First-principles data

Task: estimate the r2SCAN+rVV10 result for Y8ZnTe4Se3 [R-3m].
Answer: wavelength at the reflectance minimum 470 nm and reflectivity at the dip wavelength 23 %

Task: estimate the r2SCAN result for Y2RhIrIn4 [Amm2].
Answer: wavelength at the reflectance minimum 520 nm and reflectivity at the dip wavelength 47 %

Task: estimate the r2SCAN result for URu2Zn [P4/mmm].
Answer: wavelength at the reflectance minimum 460 nm and reflectivity at the dip wavelength 51 %

Task: estimate the r2SCAN result for Ti2VRu3 [P4/mmm].
Answer: wavelength at the reflectance minimum 400 nm and reflectivity at the dip wavelength 60 %

Q: What does r2SCAN give for BaZnSi [P63/mmc]?
A: The wavelength at the reflectance minimum is 550 nm and the reflectivity at the dip wavelength is 32 %.

Q: What does r2SCAN give for Ca2Ru2Ga [Immm]?
A: The wavelength at the reflectance minimum is 410 nm and the reflectivity at the dip wavelength is 46 %.

Task: estimate the r2SCAN result for SmZnTl [P6_3/mmc].
Answer: wavelength at the reflectance minimum 510 nm and reflectivity at the dip wavelength 44 %

Q: What does r2SCAN+rVV10 give for K9O2Br3F [P-3m1]?
A: The wavelength at the reflectance minimum is 660 nm and the reflectivity at the dip wavelength is 0.0 %.

Q: What does r2SCAN give for CaMoNiP2 [I-4m2]?
A: The wavelength at the reflectance minimum is 700 nm and the reflectivity at the dip wavelength is 43 %.

Q: What does r2SCAN give for Fe2Rh [P4/mmm]?
A: The wavelength at the reflectance minimum is 690 nm and the reflectivity at the dip wavelength is 52 %.

Task: estimate the r2SCAN result for Sc2NiPt [Fm-3m].
Answer: wavelength at the reflectance minimum 460 nm and reflectivity at the dip wavelength 27 %

Task: estimate the r2SCAN result for Ag3BS4 [Pmn21].
Answer: wavelength at the reflectance minimum 490 nm and reflectivity at the dip wavelength 8 %

Task: estimate the r2SCAN result for Ti3Zn [I4/mmm].
Answer: wavelength at the reflectance minimum 460 nm and reflectivity at the dip wavelength 53 %

Task: estimate the r2SCAN result for Sc5Rh2Pt [I4/mcm].
Answer: wavelength at the reflectance minimum 480 nm and reflectivity at the dip wavelength 45 %

Q: What does r2SCAN+rVV10 give for La2Ru2I [P6_3/mmc]?
A: The wavelength at the reflectance minimum is 580 nm and the reflectivity at the dip wavelength is 43 %.

Q: What does r2SCAN give for Zr5ZnSb2 [I4/mcm]?
A: The wavelength at the reflectance minimum is 400 nm and the reflectivity at the dip wavelength is 37 %.

Task: estimate the r2SCAN result for CaLaMg10 [Pmmm].
Answer: wavelength at the reflectance minimum 560 nm and reflectivity at the dip wavelength 68 %

Task: estimate the r2SCAN result for Sr2PdCuIn4 [Amm2].
Answer: wavelength at the reflectance minimum 630 nm and reflectivity at the dip wavelength 52 %

Q: What does r2SCAN give for Sc8Ni2Rh [C2/m]?
A: The wavelength at the reflectance minimum is 450 nm and the reflectivity at the dip wavelength is 45 %.

Task: estimate the r2SCAN result for Sc2Ni3Rh3 [Pmmm].
Answer: wavelength at the reflectance minimum 650 nm and reflectivity at the dip wavelength 53 %

Q: What does r2SCAN give for La3Al4Si4 [Immm]?
A: The wavelength at the reflectance minimum is 420 nm and the reflectivity at the dip wavelength is 47 %.

Q: What does r2SCAN give for La3RhAl3Ge2 [P-62m]?
A: The wavelength at the reflectance minimum is 450 nm and the reflectivity at the dip wavelength is 49 %.

Q: What does r2SCAN+rVV10 give for TiSe2 [R-3m]?
A: The wavelength at the reflectance minimum is 500 nm and the reflectivity at the dip wavelength is 20 %.

Task: estimate the r2SCAN result for KCuScS3 [P2_1/m].
Answer: wavelength at the reflectance minimum 720 nm and reflectivity at the dip wavelength 12 %

Task: estimate the r2SCAN result for Y2CuAgGa2 [P3m1].
Answer: wavelength at the reflectance minimum 420 nm and reflectivity at the dip wavelength 33 %

Task: estimate the r2SCAN result for RhAg2Zn3 [Cmmm].
Answer: wavelength at the reflectance minimum 440 nm and reflectivity at the dip wavelength 41 %

Q: What does r2SCAN give for Sc2CuGa2 [P4/mbm]?
A: The wavelength at the reflectance minimum is 570 nm and the reflectivity at the dip wavelength is 48 %.

Task: estimate the r2SCAN result for IrSnAs [P21/c].
Answer: wavelength at the reflectance minimum 580 nm and reflectivity at the dip wavelength 37 %

Task: estimate the r2SCAN result for MnFe [P-3m1].
Answer: wavelength at the reflectance minimum 460 nm and reflectivity at the dip wavelength 53 %

Q: What does r2SCAN give for Sc4Co3Zn [P4/mmm]?
A: The wavelength at the reflectance minimum is 720 nm and the reflectivity at the dip wavelength is 42 %.

Q: What does r2SCAN give for Zr4AlC2Bi [P-6m2]?
A: The wavelength at the reflectance minimum is 470 nm and the reflectivity at the dip wavelength is 39 %.

Task: estimate the r2SCAN result for La3NiGa5 [P-62m].
Answer: wavelength at the reflectance minimum 740 nm and reflectivity at the dip wavelength 56 %